Calculated properties

* tetragonal La4Ni3O8 (I4/mmm): r2SCAN+U magnetic moment 0.0 μB/atom
* monoclinic Ba2LaTaO6 (P21): HSE magnetic moment 0.0 μB/atom
* rhombohedral TlBaI3 (R3c): GGA-PBE magnetic moment 0.0 μB/atom
* orthorhombic ThNi2Si (Cmcm): r²SCAN magnetic moment 0.0 μB/atom
* orthorhombic GdBO2F2 (Cmcm): GGA-PBE magnetic moment 0.0 μB/atom
* tetragonal Gd2AsTe (I41/amd): r²SCAN magnetic moment 0.0 μB/atom
* BaI2 (Fm-3m): r2SCANh magnetic moment 0.0 μB/atom
* Bi4GeTe7 (P3m1): r2SCAN+rVV10 magnetic moment 0.0 μB/atom